When the (10-10) surface of IrNi [R-3m] (3.8 Å film) is calculated with vdW-DF, the density of states N(E) averaged over approximately E$_{F}$ ± 0.2 eV is 1.996 states/eV per atom, the degree of spin polarisation around E$_{F}$ is -28.01 % and the maximum spin magnetic moment on a single atom is 0.611 μB.
We ran r2SCAN+rVV10 on Hf2Ta2Se2TeS5 [Cm] and found that its average volume per atom is 22.8 A^3/atom.
We ran PBEsol on N substituting for O (6-fold site) in barium nickel tin oxide BaNi$_{2}$Sn$_{2}$O$_{7}$ [No. 139] (1 out of 14) (remark: not the ground state; doubtful: the moment doesn't fit the electron count, so bands are partly filled on this k-mesh) and found that its density of states N(E) averaged over approximately E$_{F}$ ± 0.4 eV is 0.318 states/eV per atom, its degree of spin polarisation around E$_{F}$ is 23.41 %, its M$_{tot}$ per cell is 5.601 μB and its maximum spin magnetic moment on a single atom is 1.139 μB.
When Rh substituting for Ti in AlB2-type titanium diboride [No. 191] (1 out of 8) is calculated with r2SCAN, the energy of substitution is 4.15 eV.
When Pb substituting for Bi in palladium gold bismuth antimonide Pd$_{3}$AuBi$_{2}$Sb$_{6}$ [No. 148] (1 out of 8) is calculated with LDA (VWN), the density of states N(E) averaged over approximately E$_{F}$ ± 0.4 eV is 0.431 states/eV per atom.
When a neutral Zn vacancy (site 2 of 5) in CdZn5S5Se [Cm] (36-atom cell, from the pure elements) is calculated with PET-MAD-S 1.6 (machine-learned potential), the energy of formation is 4.31 eV.
When the (110) D4 silver antimony telluride surface (film thickness 6.0 Å) is calculated with HSE06, the VBM depth below vacuum is 4.50 eV.
When a neutral In vacancy (site 5 of 5) in In5Ga3Te4Se4 [Cm] (48-atom cell, from the pure elements) is calculated with HSE06+D3(BJ) (remark: doubtful: it includes the strain energy of another functional's geometry), the energy of formation is 3.84 eV.
We ran BEEF-vdW on a neutral vacancy on the Co sublattice (next to 11 Co and 1 Ni) in Co-Pt-Ni compound Co$_{4}$PtNi [No. 25] (36-atom supercell) and found that its density of states N(E) averaged over approximately E$_{F}$ ± 0.4 eV is 1.106 states/eV per atom, its degree of spin polarisation around E$_{F}$ is -63.91 %, its M$_{tot}$ per cell is 44.92 μB and its maximum spin magnetic moment on a single atom is 1.787 μB.
We ran HISS on a two-dimensional crystal of hafnium tin selenide Hf$_{3}$SnSe$_{8}$ [No. 10] (2L) and found that its calculated E$_{g}$ (direct) is 1.273 eV.
When neutral Rh on the Bi site in rhodium bismuth sulfide RhBiS$_{2}$ [No. 166] (28-atom supercell, referenced to the pure elements) is calculated with r2SCAN, the energy of formation is -0.13 eV.
When a neutral vacancy on the Ge sublattice (3-fold site) in a sheet of Ge$_{2}$O$_{3}$ (30-atom supercell) is calculated with optB88-vdW (remark: doubtful), the E$_{vac}$ − E$_{CBM}$ is 3.26 eV.